Calculated properties

crystal, symmetry, method, remark, formation energy [eV/atom]
Rb2NbSeI2Br3, Fmm2, mBEEF, -, -1.3
PdInSn, F-43m, LDA, -, -0.4
TiMoGe2Si2, C2, MACE-MPA-0 (machine-learned potential), -, -0.4
MoIr2Al, P4/mmm, LDA, -, -0.6
CsScCdBr6, P312, mBEEF, -, -1.7
La3Bi6SbAs2, C2/m, LDA, -, -0.6
MgPb2Se3, P-3m1, PBEsol, -, -0.7
In5P2As2Sb, Imm2, PET-OMAD-S (machine-learned potential), -, -0.2
CsH2I, Pmmn, RPA@r2SCAN, -, -0.9
TaNi6Sn, P4/mmm, LDA, doubtful: it includes the strain energy of another functional's geometry, -0.3
HfPdAgZn, F-43m, vdW-DF-cx, -, -0.3
LaIrGa3, I4mm, MACE-MPA-0 (machine-learned potential), -, -0.7
ZrTiO2, P321, HSE06, -, -2.7
AuAgCuZn, F-43m, PET-OMat-S (machine-learned potential), -, -0.1
Fe4Al3Ge, P4/mmm, AM05, doubtful: it includes the strain energy of another functional's geometry, -0.3
VMnGa, I4mm, PET-OMat-S (machine-learned potential), -, -0.2
Ga3AlAs4, P3m1, HSE06, -, -0.5
Rh4CuAl5, P4/mmm, mBEEF, doubtful: it includes the strain energy of another functional's geometry, -1.1
Cs2LaAgBr6, Fm-3m, HSE06, -, -1.8
CuIn2BiSe2, I-4m2, PBEsol, -, -0.2
AlRuGa, Pmmm, PBEsol, -, -0.4
LaAu4Zn, F-43m, BLYP, doubtful: it includes the strain energy of another functional's geometry, -0.4
Al2BP2As, I-4m2, LDA, doubtful: it includes the strain energy of another functional's geometry, -0.2
La2ScAg3, P4/mmm, PBEsol, -, -0.2